DyUSe₄ (space group C2/m) by hybrid DFT (HSE06) (remark: 4f levels left out) -> calculated band gap 1.69 eV
LaYPt₂Ge₄ (space group Immm) by DFT (r2SCAN) -> 5d-projected local density of states at the Fermi level per eV per lanthanum atom 0.45, 4f-projected local density of states at the Fermi level per eV per lanthanum atom 0.097, 4d-projected local density of states at the Fermi level per eV per yttrium atom 0.37, 5d-projected local density of states at the Fermi level per eV per platinum atom 0.16, 4s-projected local density of states at the Fermi level per eV per germanium atom 0.031, 4p-projected local density of states at the Fermi level per eV per germanium atom 0.23
Sc₂ZrO (space group Cmmm) by DFT (r2SCAN) -> electronic DOS at the Fermi energy 0.78 per eV per atom
Cu₃Co₃S₈ (space group R3̄m) by DFT (r2SCAN) -> d_NN(Co–S) 2.24 Å, d_NN(Cu–S) 2.24 Å
TaNb₂Zn (space group P4mm) by DFT (r2SCAN) -> 5d-projected electron count per Ta site in the occupied bands 4.1, normalized first moment of the occupied Ta 5d projected density of states about E_F -1.89 eV, 4d-projected electron count per Nb site in the occupied bands 4.4, normalized first moment of the occupied Nb 4d projected density of states about E_F -1.83 eV, 3d-projected electron count per Zn site in the occupied bands 9.9, normalized first moment of the occupied Zn 3d projected density of states about E_F -7.20 eV
Zr₄C₂SbAs (space group P6̄m2) by DFT (r2SCAN) -> volume 17.2 Å^3/atom
TmH₂Br (space group R3̄m) by r2SCAN+rVV10 -> formation energy from the elements -1.27 eV per atom
CaAg₂Au₄ (space group I4/mmm) by DFT (r2SCAN) (remark: metallic, and in good metals electrons carry most of the heat) -> κ_e (Wiedemann–Franz, 300 K) 69 W/(m·K), K/G 4.09, longitudinal speed of sound 3.27 km s⁻¹, shear-wave speed c_s 1.40 km s⁻¹, v_m 1.59 km s⁻¹, Debye temp. 175 K, κ_min 0.47 W/(m·K)
AgFeBr₄ (space group P4̄2c) by r2SCAN+U+rVV10 -> volume 31.3 Å^3/atom
ordered YGa₁.₅Al₁.₅ (space group Pmmm) by DFT (r2SCAN) -> volume 19.0 Å^3/atom
SrPd₃B (space group I4mm) by DFT (r2SCAN) -> ρλ along the worst axis 22.2 ×10⁻¹⁶ Ω m²
Eu₅Ru₂O₁₂ (space group C2/m) by hybrid DFT (HSE06) -> calculated band gap 2.10 eV